- orthorhombic ordered Mg0.625Cd0.375S (P222): HSE06 computed minimum direct energy gap 3.527 eV
- rock-salt AgCl (Fm-3m), +1.5% biaxial strain in the (110) plane: HSE06@PBE computed minimum direct energy gap 4.085 eV [experiment: unstrained AgCl (Fm-3m): smallest direct gap = 5.15 eV]
- hexagonal ordered BiIn0.5Ga0.5O3 (P-6m2): HSE06@PBE computed minimum direct energy gap 3.065 eV
- MoTe2, freestanding sheet: PBEsol computed minimum direct energy gap 1.206 eV
- K2TaNbO6 (P4mm), +1.5% uniaxial strain along [100]: HSE06@PBE computed minimum direct energy gap 4.191 eV
- orthorhombic In4AlGaAs6 (C222): HSE06 computed minimum direct energy gap 0.581 eV
- trigonal ordered GaP0.5As0.5 (P3m1), +0.8% biaxial strain in the (0001) plane: GW (G0W0@PBE) computed minimum direct energy gap 1.262 eV [experiment: GaP0.5As0.5 (alloy, F-43m): smallest direct gap = 2.04 eV (polycrystal, 1e+17 carriers per cm³, 300 K, electroreflectance)]
- trigonal ordered Rb0.5Li0.5Te0.25Se0.75 (P3m1), at 0.5 GPa: PBE computed minimum direct energy gap 0.665 eV